{"formula": "BaLa₂RuO₆", "sg": "R3̄", "xc": "PBEsol", "remark": "doubtful", "calculated widest gap near the Fermi level [eV]": 1.415}
{"formula": "WRh3", "sg": "I4/mmm", "case": "(100) surface, 9.5 Å film", "xc": "r2SCAN", "density of states within about 0.2 eV of the Fermi level [states/eV per atom]": 0.832}
{"formula": "SrPdO₃", "sg": "Cmcm", "xc": "r2SCAN", "volume [Å³/atom]": 12.3}
{"formula": "Ti₂Al₃(110) slab", "sg": "P4/m", "case": "slab thickness = 17.7 Å", "xc": "EAM (force field)", "surface energy [J/m2]": 1.50}
{"formula": "PdAl", "sg": "P213", "case": "Ag substituting for Pd, 1 in 16", "xc": "LDA", "density of states within about 0.4 eV of the Fermi level [states/eV per atom]": 0.223}
{"formula": "Sc₂Ag₂SnS₆(010) slab", "sg": "C2/m", "case": "slab thickness = 16.7 Å", "xc": "HSE06", "calculated smallest direct gap [eV]": 1.756}
{"formula": "Mg₂PtPd₃", "sg": "Cmmm", "xc": "PET-OMAD-S (machine-learned potential)", "shear modulus (Hill average) [GPa]": 50.59, "Young's modulus (Hill average) [GPa]": 135.1, "Poisson's ratio (Hill average)": 0.336, "longitudinal speed of sound in a polycrystal [km/s]": 4.462, "transverse speed of sound in a polycrystal [km/s]": 2.219, "elastic Debye temperature [K]": 299.5}
{"formula": "AuBi(101̄0) slab", "sg": "P6₃/mmc", "case": "slab thickness = 7.9 Å", "xc": "r2SCAN", "calculated band gap [eV]": 0.00}
{"formula": "Fe₅GaAl₄(110) slab", "sg": "P4/mmm", "case": "slab thickness = 8.1 Å", "xc": "r2SCAN", "net magnetic moment [μB/atom]": 1.10}
{"formula": "MgZr₂N₃", "sg": "Pnma", "case": "Cd substituting for Mg, 1/8 substitution", "xc": "r²SCAN-L", "density of states within about 0.4 eV of the Fermi level [states/eV per atom]": 0.172}
{"formula": "fergusonite LuNbO₄(010) slab", "sg": "C2/c", "case": "slab thickness = 10.8 Å", "xc": "rev-vdW-DF2", "electron affinity [eV]": 3.96}
{"formula": "CsLiCdO₂(010) slab", "sg": "P1̄", "case": "slab thickness = 16.9 Å", "xc": "HSE06", "mean distance to the nearest neighbour [Å]": 2.238, "distance between the film's outermost nuclei [Å]": 15.50, "shortest distance between two atoms [Å]": 1.912}
{"formula": "LiCl₂", "sg": "P1̄", "case": "Mg substituting for Li, 1/8 substitution", "xc": "r2SCAN", "net spin moment of the cell [μB]": 0.997, "largest spin moment on one atom [μB]": 0.404}
{"formula": "MgPt₁₂Ga₃", "sg": "P4/mmm", "case": "neutral Pt-on-Ga antisite defect (site 2 of 2), relative to the pure elements, supercell of 32 atoms", "xc": "PBEsol", "formation energy [eV]": 2.14}
{"formula": "Zr₅In(010) slab", "sg": "Cmmm", "case": "slab thickness = 20.4 Å", "xc": "HISS", "work function [eV]": 3.75}
{"formula": "Lu₂S₂Te(010) slab", "sg": "Immm", "case": "slab thickness = 5.2 Å", "xc": "LDA", "electron affinity [eV]": 3.58}